Computed values

[r2SCAN+rVV10] amorphous SiO2, one Xe atom, at one cell's bottleneck, in a ring of 7 Si and 7 O atoms, centred 2.07 Å from the nearest atom of the undisturbed glass, closest contact Xe to O 2.79 Å (remark: a learned potential made the glass): site-to-site jump distance across the barrier = 4.6 Å, greatest start-to-end displacement of an atom of the glass matrix in the activated hop = 0.8 Å, hopping barrier for that one jump from its shallower minimum, using coarser settings = 1.91 eV, ETS − E(deeper site) for that single hop at coarser settings = 2.25 eV